Calculated properties

| formula | symmetry | theory | result | measured |
|---|---|---|---|---|
| Cs2SnICl5 | #107 | r2SCAN+rVV10 | ρ 3.85 g/cc; cohesive energy 3.18 eV per atom | - |
| TaNb4Te4 | #2 | r2SCAN | ρ 8.52 g/cc; energy relative to competing phases 9 meV/atom; cohesive energy 5.20 eV per atom; density of states at the Fermi level 0.37 per eV per atom | - |
| Li4AgB2 | #164 | r2SCAN+rVV10 | ρ 2.62 g/cc; cohesive energy 3.29 eV per atom; density of states at the Fermi level 0.245 per eV per atom | - |
| MgRh2Si2 | #139 | PBE | ρ 6.00 g/cc; energy relative to competing phases -50 meV/atom; cohesive energy 5.13 eV per atom; density of states at the Fermi level 0.40 per eV per atom | - |
| cadmium oxalate | #14 | r2SCAN+rVV10 | ρ 4.16 g/cc; energy relative to competing phases 88 meV/atom; cohesive energy 5.33 eV per atom | - |
| GeAsP | Cmc21 | r2SCAN+rVV10 | ρ 4.14 g/cc; energy relative to competing phases 3 meV/atom; cohesive energy 3.59 eV per atom | - |
| Li3Pd3InGe5 | #55 | r2SCAN | ρ 6.93 g/cc; energy relative to competing phases 44 meV/atom; cohesive energy 3.62 eV per atom; density of states at the Fermi level 0.22 per eV per atom | - |
| CaAcN2H | R3m | r2SCAN+rVV10 | ρ 6.47 g/cc; cohesive energy 4.68 eV per atom | - |
| Mo3Si2 | #127 | r2SCAN | ρ 8.03 g/cc; energy relative to competing phases 148 meV/atom; cohesive energy 5.50 eV per atom; density of states at the Fermi level 0.58 per eV per atom | Mo3Si2 (tetragonal, I4/mcm): density 8.08 g/cm³ (theoretical density) |
| NaNiSe | #129 | r2SCAN | ρ 5.01 g/cc; cohesive energy 3.36 eV per atom; density of states at the Fermi level 0.218 per eV per atom | - |
| Mg2TiGeO6 | #146 | r2SCAN | ρ 4.42 g/cc; energy relative to competing phases 30 meV/atom; cohesive energy 5.67 eV per atom | - |
| thallium antimony telluride | #166 | r2SCAN+rVV10 | ρ 7.22 g/cc; energy relative to competing phases -27 meV/atom; cohesive energy 2.76 eV per atom | density 7.34 g/cm³ (X-ray density) |
| CaAc2Te7 | Cmmm | r2SCAN+rVV10 | ρ 6.73 g/cc; energy relative to competing phases 41 meV/atom; cohesive energy 4.10 eV per atom; density of states at the Fermi level 0.16 per eV per atom | - |
| Cs2LiRhF6 | Fm-3m | r2SCAN+rVV10 | ρ 5.33 g/cc; cohesive energy 4.10 eV per atom | - |
| KInWO4 | #12 | r2SCAN+rVV10 | ρ 5.00 g/cc; energy relative to competing phases 114 meV/atom; cohesive energy 5.38 eV per atom | - |
| BiThO3(IO3) | #7 | r2SCAN+D4 | ρ 8.04 g/cc; energy relative to competing phases 111 meV/atom | - |
| Sc3RuC4 | #71 | r2SCAN | ρ 5.12 g/cc; cohesive energy 6.69 eV per atom; density of states at the Fermi level 0.321 per eV per atom | - |
| Ni4P | P-421c | r2SCAN | ρ 8.15 g/cc; energy relative to competing phases 79 meV/atom; cohesive energy 4.67 eV per atom; density of states at the Fermi level 0.84 per eV per atom | Ni4P (amorphous): density 8 g/cm³ |
| CsInSe2 | #140 | r2SCAN+rVV10 | ρ 5.15 g/cc; energy relative to competing phases 31 meV/atom; cohesive energy 3.33 eV per atom | - |
| calcium hexafluorozirconate | #11 | r2SCAN | ρ 4.24 g/cc; energy relative to competing phases -5 meV/atom; cohesive energy 5.78 eV per atom | - |
| Li2(NH3)CN2 | #1 | r2SCAN+D4 | ρ 1.23 g/cc | - |
| NaSn2 | #191 | r2SCAN | ρ 5.52 g/cc; energy relative to competing phases 45 meV/atom; cohesive energy 2.69 eV per atom; density of states at the Fermi level 0.33 per eV per atom | - |
| BaSbO3 | #148 | r2SCAN+rVV10 | ρ 6.75 g/cc; energy relative to competing phases 38 meV/atom; cohesive energy 4.99 eV per atom | - |
| RaHgO2 | #166 | r2SCAN+rVV10 | ρ 7.55 g/cc; energy relative to competing phases -159 meV/atom; cohesive energy 3.72 eV per atom | - |
| La2Sn | #140 | r2SCAN+rVV10 | ρ 6.37 g/cc; energy relative to competing phases 66 meV/atom; cohesive energy 4.66 eV per atom; density of states at the Fermi level 0.70 per eV per atom | - |
| Sr2Rh5B4 | #69 | r2SCAN | ρ 7.76 g/cc; energy relative to competing phases 1 meV/atom; cohesive energy 5.69 eV per atom; density of states at the Fermi level 0.41 per eV per atom | - |
| TlNbOF4 | P21/c | r2SCAN+rVV10 | ρ 5.82 g/cc; energy relative to competing phases 11 meV/atom; cohesive energy 5.17 eV per atom | - |
| GaTeCl | #58 | r2SCAN+D4 | ρ 4.44 g/cc; energy relative to competing phases -54 meV/atom | GaTeCl (phase not stated): density 4.17 g/cm³ |
| Sr2(NO3)(OH)3 | #189 | r2SCAN | ρ 3.57 g/cc; energy relative to competing phases -21 meV/atom; cohesive energy 4.40 eV per atom | - |
| CaLaOs4B4 | P4/mmm | r2SCAN+rVV10 | ρ 10.23 g/cc; energy relative to competing phases 77 meV/atom; cohesive energy 6.94 eV per atom; density of states at the Fermi level 0.55 per eV per atom | - |
| CaCd2 | #74 | r2SCAN | ρ 5.62 g/cc; energy relative to competing phases -41 meV/atom; cohesive energy 1.78 eV per atom; density of states at the Fermi level 0.55 per eV per atom | - |
| CrFe2Pt | #123 | r2SCAN | ρ 11.31 g/cc; energy relative to competing phases 22 meV/atom; cohesive energy 4.84 eV per atom; density of states at the Fermi level 0.36 per eV per atom | - |